[DFT (PBEsol)] ZrSi2 [Cmcm, No. 63], external pressure of 10 GPa: calculated E_gap = 0.0 eV; vs measured: ZrSi2 (Cmcm) at ambient pressure: band gap = 0 eV (metallic, no gap)
[PBEsol+DMFT] Cr2Ru3Rh3Zn4 [Pmmm, No. 47]: calculated E_gap = 0.0 eV
[RS-DDH] zircon-type HfSiO4: calculated E_gap = 8.0 eV; vs measured: HfSiO4 (amorphous): band gap = 6.0 eV
[optB86b-vdW] Mo6C5 [C2/m, No. 12], at the lattice parameters of Nb6C5: calculated E_gap = 0.0 eV